DFT results

At the r2SCAN+rVV10 level, the orthorhombic Bi1 Cl8 Sb1(1 1 1) surface (Pnma, no. 62) shows a γ_surf of 0.17 J m⁻². At the r2SCAN+U level, monoclinic Ca1 O6 P2 Ti1 (P2_1, no. 4) shows a mean atomic volume of 12.8 Å³/atom. According to r²SCAN, monoclinic Mg3 O5 Sr2 (C2/m, no. 12) has a mean atomic volume of 12.4 Å³/atom. According to r²SCAN, tetragonal Ga1 Mn4 Zn4 (I4/mmm, no. 139) has a mass per unit volume of 7.18 g/cc, a decomposition energy (negative if stable) of 23 meV per atom, an atomisation energy per atom of 2.52 eV per atom and a N(EF) of 0.43 per eV per atom. According to r²SCAN, Sc3ZrN (P-3m1) (remark: the magnetic order is undecided) has a maximum atomic magnetic moment μ_max of 0.42 Bohr magnetons, a magnetisation μ0M of 0.00 T, an abs((N_↑ − N_↓)/(N_↑ + N_↓)) at EF of 0.00 % and an energy gain of the FM state over the most stable alternative spin configuration of -1 meV per magnetic atom. According to r2SCAN+rVV10, CuZrSbO5 (Pc) has a calculated smallest direct gap of 0.12 eV. At the r2SCAN+U with independent particles and r2SCAN+U's gap level, V2O3 (C2/c) (gap: own, wavelength: 589, thickness: 500) shows a polarization-dependent absorption edge shift of 0.27 eV, an optical absorption coefficient α at 589 nm of 13.29 per μm, a theoretical maximum solar cell efficiency for a film 500 nm thick of 23.1 % and an ε∞ (IPA) of 7.65. According to diffusion Monte Carlo on cohesion (with LDA's fixed nodes, against r2SCAN), LiI (Fm-3m) has a DMC correction to E_coh of 0.14 eV per atom.